{"formula": "the reaction AlH(CH3)2* → AlH(CH3)* + CH3* on Al/Ir-terminated IrAl(110) precovered with 9.8 F per nm²", "case": "1.02 nm² cell", "xc": "RPBE//rev-vdW-DF2", "remark": "the surface itself rearranges; the layer rearranges into a higher form than its reference, and a lower one may exist; an adsorbed state may be short-lived; it may split as it lands; the layer has a lower arrangement that the search missed; the saddle has no imaginary mode on a rigid slab; the search may have missed a lower arrangement of the layer; may include a further rebuilding of the surface", "activation barrier relative to the adsorbed reactant [eV]": 0.33}
{"formula": "(2,4-dimethylpentadienyl)(ethylcyclopentadienyl)ruthenium adsorbed on bare W(110)", "case": "coverage 0.88 per nm², intact", "xc": "vdW-DF2", "remark": "the same calculation in r2SCAN+rVV10 missed its lab check; partly dissociated, with a bond stretched by over 18%", "E_ads (negative for stable adsorption) [eV]": -2.08}
{"formula": "β-Si3N4(0001) surface terminated with 6.0 NH2 and 6.0 NH per nm²", "case": "band of the wag of NH2 bonded to Hf and Si (the 2nd highest in wavenumber of 3 such; one mode per cell) at the reacting site before the step N-HfCl3* + N2H4 → N-HfCl2(NHNH2)* + HCl (earlier: HfCl4 binds at N-H and loses Cl as HCl), A_cell = 1.5 nm²", "xc": "rev-vdW-DF2", "remark": "not checked against measurements", "integrated IR absorption intensity per cell, polarised along the surface normal [km/mol]": 22}
{"formula": "SiH2Cl2 adsorbed on hydroxyl-terminated MgO(111) with 13.1 bridging OH groups per nm²", "case": "associative (non-dissociative) adsorption at 1.09 nm⁻²", "xc": "r2SCAN+rVV10", "remark": "at best metastable, as a reacted form is lower in r2SCAN+rVV10; a bond of the surface opens", "adsorbate net charge from Bader analysis [e]": 0.02, "VL shift upon adsorption [eV]": 2.76}
{"formula": "4H-carborundum", "case": "complex formed by silicon-site germanium and carbon-site boron, most stable geometry for each charge state", "xc": "r²SCAN", "remark": "not checked against measurements", "lowest diagonal component of the elastic dipole tensor in its principal axes, for charge state -1 and a Fermi level at the valence band edge (positive if it swells the crystal) [eV]": 9.6, "median eigenvalue of P_ij for q = -1 and E_F = E_v (positive = lattice expansion) [eV]": 10.2, "largest principal value of the elastic dipole tensor in charge state -1 with the Fermi level at the VBM (positive for lattice expansion) [eV]": 14.3}
{"formula": "wurtzite AlN", "sg": "P63mc", "case": "Hf on Al's site next to interstitial N, charge +1, spin 1/2, about C1 symmetry, nucleus: N with 1 N at 1.34 Å, 2 Al at 1.86 to 1.93 Å and 1 Hf at 2.14 Å, part of the defect, 1.34 Å from the atom with the most spin", "xc": "r2SCAN on HSE06 geometries", "quadrupolar coupling constant C_Q for nitrogen-14 [MHz]": -3.24, "spin-up minus spin-down electron count in the atom's Voronoi cell [electrons]": 0.267}
{"formula": "CoSi", "sg": "P213", "case": "Cl trapped at a vacancy of Si", "xc": "r²SCAN", "remark": "not checked against measurements; the small cell strains the interstitial, raising its energy", "log10 of the vacancy concentration per host atom required to trap 50% of the Cl at 100 °C": -93.7, "log10 of the vacancy concentration per host atom required to trap 50% of the Cl at 400 °C": -52.1, "log10 of the vacancy concentration per host atom required to trap 50% of the Cl at 800 °C": -32.9}
{"formula": "loss of F⁻ from SnF4(AsH3) on gas-phase electron attachment to leave neutral SnF3(AsH3)", "xc": "CCSD(T)//ωB97X-D3(BJ)", "remark": "not checked against measurements", "thermochemical threshold at 0 K [eV]": 1.43}
{"formula": "rutile (titania)", "case": "titanium-site cobalt, charge +1, spin 1, about C1 symmetry, nucleus: O with 1 Co at 1.81 Å and 2 Ti at 2.21 to 2.23 Å, with the most spin, mean of 2 alike", "xc": "DD-PBE0 on HSE06 geometries", "remark": "this charge is never the stable one", "¹⁷O hyperfine coupling (A_xx + A_yy + A_zz)/3 [MHz]": -19.1, "¹⁷O dipolar hyperfine coupling T (A∥ = a_iso + 2T) [MHz]": -50.3, "eQV_zz/h at the ¹⁷O nucleus [MHz]": -7.60, "spin-up minus spin-down electron count in the atom's Voronoi cell [electrons]": 0.658}
{"formula": "Ga3AlP4", "sg": "P-43m", "case": "cobalt at an interstitial site, ordered alloy", "xc": "r²SCAN", "QTAIM charge of the Co atom with the defect in the +1 charge state [e]": 0.40, "QTAIM charge of the Co atom with the defect in the 0 charge state [e]": 0.17, "QTAIM charge of the Co atom with the defect in the -1 charge state [e]": -0.08}
{"formula": "hydroxylated α-Al2O3(0001), with 15.3 bridging OH per nm²", "case": "intact adsorbed SiH2(NHtBu)2, coverage 0.73 per nm²", "xc": "r2SCAN on r2SCAN+rVV10 geometries", "ΔE_vac relative to the adsorbate-free surface [eV]": 0.05}
{"formula": "titanium disilicide", "sg": "Fddd", "case": "free-standing (111) slab, 1.24 nm thick,, cell setting a shortest and c longest, 20 layers thick, Si termination top and bottom with the cut 0.28 Å above the next Si layer, ordered adsorbed Cl at 4.4 nm⁻² on the top side only, 300 K, current flowing along [1-10]", "xc": "r²SCAN", "remark": "not checked against measurements", "width-normalised ballistic conductance for a chemical potential shift of -0.2 eV [G₀/nm]": 6.97, "width-normalised ballistic conductance for a chemical potential shift of -0.1 eV [G₀/nm]": 7.05, "width-normalised ballistic conductance for a chemical potential shift of +0.1 eV [G₀/nm]": 6.32, "width-normalised ballistic conductance for a chemical potential shift of +0.2 eV [G₀/nm]": 5.81}
{"formula": "initially bare tetragonal SrTiO3(001), SrO-ended, after replacing 0.8 O per nm² by S", "case": "reaction O(surface) + H2S(g) → S(surface) + H2O(g), A = 1.21 nm² per surface cell", "xc": "rev-vdW-DF2//r2SCAN+rVV10", "remark": "not checked against measurements", "mean ΔE_rxn from zero up to this coverage [eV]": -1.22}
{"formula": "gas-phase oxidative addition Ru(Me-amd)2(CO) + SiH2Cl2 → Ru(Me-amd)2(SiH2Cl)Cl(CO)", "case": "Me-amd: N,N'-dimethylacetamidinate", "xc": "PBE0-D3(BJ)//ωB97X-D3(BJ)", "remark": "the same calculation in ωB97M-V missed its lab check on activation energies", "singlet TS enthalpy relative to isolated reactants (T = 298 K) [kJ mol⁻¹]": -14.2}
{"formula": "Ba- and W-codoped o-ZrO2 (Pca2₁), Ba at 6.25% and W at 6.25% of the cation sublattice", "case": "0 GPa, one Zr28Ba2W2O64 quasirandom supercell, spatially uniform +P to −P switching, tetragonal pathway", "xc": "GGA-PBEsol", "remark": "not checked against measurements; probably an upper bound; the tetragonal structure is distorted", "polarization reversal barrier [meV per formula unit]": 7.1}
{"formula": "amorphous mixed oxide of indium, gallium and zinc in the atomic proportions 1:4:1", "case": "Ga atom (bonded to 5 O; to 4 O without the defect; 3.58 Å from the defect) at an O vacancy (charge 0; the missing O was bonded to 1 In, 1 Ga and 1 Zn; nearest metals Ga at 1.5 Å, In at 1.6 Å, Zn at 2.2 Å, Ga at 3.3 Å and Ga at 3.6 Å)", "xc": "HSE06 on r2SCAN geometries", "remark": "such values missed their lab check; a learned potential made the glass", "C_Q (e²qQ/h) of ⁷¹Ga [MHz]": -23.1}
{"formula": "gas-to-solid reaction forming one MoSi2(s) from MoI4(g) and 8 SiH3Cl(g), with 4 SiCl2(g), 2 SiI2(g) and 12 H2(g) as by-products", "xc": "RPBE//rev-vdW-DF2", "remark": "this method missed its lab check, putting depositions too far uphill", "ZPE-uncorrected reaction energy (electronic energies only) [eV]": 4.80, "reaction free energy at 200 °C with each gas at 1 bar [eV]": -0.97, "reaction free energy at 300 °C with each gas at 1 bar [eV]": -2.03, "reaction free energy at 400 °C with each gas at 1 bar [eV]": -3.11}
{"formula": "single layer of NbOI2-type NbOBr2", "case": "uniaxially strained by +2% along the M–O chains, halogen-bridged direction fixed, relaxation started from a polar structure", "xc": "LDA", "remark": "the same calculation in r2SCAN+rVV10 missed its lab check", "metal-site polar displacement along the M–O chains [angstrom]": 0.125}
{"formula": "HfO2 on In3GaZn2O8 (both amorphous)", "case": "Zn atom (bonded to 4 O at 1.91 to 2.07 Å; 2.1 Å from the defect's centre; 5.4 Å into the amorphous In3GaZn2O8 from the interface) at an O vacancy (charge 0; 4.0 Å into the amorphous In3GaZn2O8 from the interface) in a stack", "xc": "r2SCAN ΔSCF on HSE06 geometries", "remark": "atoms' shifts narrowly missed their lab check; one small model of the interface; includes a wider rearrangement of the stack; atoms move off their sites; the defect has rebonded away from its first site", "change in the same atom's Zn 2p binding energy on introducing the defect [eV]": 0.51}
{"formula": "gaseous LaCl2(OSiMe3)", "case": "name: dichloro(trimethylsiloxo)lanthanum", "xc": "B2GP-PLYP-D3(BJ)//ωB97X-D3(BJ)", "remark": "not checked against measurements", "ionisation energy (vertical) [eV]": 10.09, "AIE [eV]": 8.91, "EA_v [eV]": 1.06, "EA (adiabatic) [eV]": 1.18, "vertical electron detachment energy of the anion [eV]": 1.33}
{"formula": "Ge(100)-(2×1) with the dangling bond of every dimer atom saturated by one H", "case": "In atom (in C2H6In; bonded to 2 C, and to Ge of the surface) of reacted InMe3 (split into C2H6In (on Ge) and CH3 (on Ge)), adsorption density 0.78 nm⁻²", "xc": "r2SCAN ΔSCF on r2SCAN+rVV10 geometries", "remark": "its lab check passed, but had no case like this; its calibration, in a metal, may not carry over; other products may be lower", "In 3d5/2 core-level binding energy (CLBE, from the surface's pre-adsorption vacuum level, aligned to one measured peak) [eV]": 449.30}
{"formula": "α-quartz SiO2", "sg": "P3221", "case": "Hf on Si's site next to Hf on Si's site, in its lowest form at each charge", "xc": "DD-r2SCAN", "remark": "the supercell may bias an open shell's anisotropy; not checked against measurements", "lowest diagonal component of the elastic dipole tensor in its principal axes, for charge state -1 and a Fermi level at the valence band edge (positive if it swells the crystal) [eV]": 4.9, "median eigenvalue of P_ij for q = -1 and E_F = E_v (positive = lattice expansion) [eV]": 10.9, "largest principal value of the elastic dipole tensor in charge state -1 with the Fermi level at the VBM (positive for lattice expansion) [eV]": 17.8}
{"formula": "baddeleyite-type hafnium dioxide", "case": "complex formed by an oxygen vacancy defect and a hafnium vacancy defect, 3-coordinate O site, mean O–Hf bond length 2.08 Å, spin-only moments 1 μB (charge -1) and 0 μB (charge -2)", "xc": "HISS", "remark": "one charge is never the lowest (negative U); such values missed their lab check", "spectral width of the emission at T = 0 K (e⁻ capture, initial q = -1) [eV]": 0.61}
{"formula": "the gas-phase dissociation Co(acac)(CO)⁺ → Co(CO) + acac⁺ (rearranged)", "case": "acac: acetylacetonato", "xc": "ωB97M-V//ωB97X-D3(BJ)", "remark": "not checked against measurements; spin-contaminated", "D(0 K) [eV]": 5.84}
{"formula": "amorphous InGaZnO4 with 6.9 OH per nm²", "case": "band of the bend of OH bonded to Ga (the lower in wavenumber of 2 such; one mode per cell) at the reacting site before the step O-H* + Si(OEt)4 → O-Si(OEt)3* + EtOH, 1.2 nm² cell", "xc": "rev-vdW-DF2", "remark": "such values missed their lab check in r2SCAN+rVV10; one small patch, and a learned potential made the glass", "ω_harm [cm⁻¹]": 841}
{"formula": "aqueous cleavage of the Ge-Ge bond of GeH3-GeH3 (a cluster model of germanium) by HF2⁻ with NH4⁺", "case": "3 more waters included explicitly, 1 mol dm⁻³ etchant with its components already associated, proceeds directly with no adduct", "xc": "ωB97M-V/SMD//B3LYP-D4", "remark": "this method missed its lab check", "reactant-complex free energy at 25 °C, referenced to the free reactants [kJ mol⁻¹]": 33.0, "free energy of the activated complex relative to the isolated reactants, Ge-F bond forming as the Ge-Ge bond breaks with H transfer, 25 °C [kJ mol⁻¹]": 145.9, "Gibbs free energy change from the separated reactants to the product complex at 25 °C [kJ mol⁻¹]": 27.0}
{"formula": "OH* dissociation to H* and O* on the Si/Ti-terminated Ti5Si3(0001) surface", "xc": "harmonic transition-state theory on RPBE//rev-vdW-DF2", "remark": "the program warned about an electronic state; an adsorbed atom has sunk below the surface", "lg(k_rev/s⁻¹) at 300 °C, site-normalised, unit coverages": -8.7}
{"formula": "rutile magnesium difluoride", "sg": "P4_2/mnm", "case": "gold at an interstitial site", "xc": "DD-RSH-CAM", "remark": "a lower state may be missing; spin-orbit coupling matters here, and is left out; less sure for a partly filled d or f shell; the carriers may be the host's own; a charge may not be stable; the host's gap may be too wide; the guest may have taken a host atom's site; this method missed its lab check", "(+2/+3) thermodynamic transition level above the valence band edge [eV]": 4.06, "(+2/+3) thermodynamic transition level below the conduction band edge [eV]": 10.16}
{"formula": "Nb adatom on freestanding 1T-PtSe2 (monolayer) with an isolated Pt vacancy", "xc": "rev-vdW-DF2 on r2SCAN+rVV10 geometries", "remark": "the same calculation in r2SCAN+rVV10 missed its lab check; may not be converged", "penetration transition-state energy vs. free atom [eV]": -4.49}
{"formula": "gaseous VCpF", "case": "name: (cyclopentadienyl)fluorovanadium", "xc": "binary-encounter-Bethe (BEB) theory on Hartree-Fock orbitals with an ωB97M-V threshold", "remark": "not checked against measurements", "maximum total ionisation cross section by electron impact [Å²]": 14.5, "energy of the electron-impact ionisation cross-section maximum [eV]": 83}
{"formula": "an extra Ga atom in densified amorphous SiO2", "case": "Fermi level at mid-gap", "xc": "PBEsol on r2SCAN geometries", "remark": "not checked against measurements; the glass is a bond-switching model", "preferred charge state [e]": 1}
{"formula": "gaseous MgCl(NH2)", "case": "name: amidochloromagnesium", "xc": "binary-encounter-Bethe (BEB) theory on G0W0 levels//ωB97X-D3(BJ)", "remark": "not checked against measurements", "ionization rate constant K_iz for Maxwellian electrons at T_e = 2 eV [m³/s]": 3.2e-16, "ionization rate constant K_iz for Maxwellian electrons at T_e = 3 eV [m³/s]": 2.5e-15, "ionization rate constant K_iz for Maxwellian electrons at T_e = 5 eV [m³/s]": 1.5e-14, "ionization rate constant K_iz for Maxwellian electrons at T_e = 10 eV [m³/s]": 7.3e-14}